crystal, system, method, remark, principal ¹³⁹La hyperfine value (smallest in size) [MHz], principal ¹³⁹La hyperfine value (middle in size) [MHz], principal ¹³⁹La hyperfine value (largest in size) [MHz]
hexagonal La2O3, "F_O defect, charge 0, spin 1/2, on the O site with 6 La at a mean 2.73 Å, about C3v symmetry, nucleus: La with 7 O at 2.35 to 2.73 Å, 3.88 Å from the atom with the most spin, mean of 3 alike", HSE, "hardly checked against measurements for such a metal; this charge is never the stable one; the defect's images may have set the spin's place; the orbital term is left out, and may be large; the isotropic part lacks core polarization", 2.05, 2.23, 2.33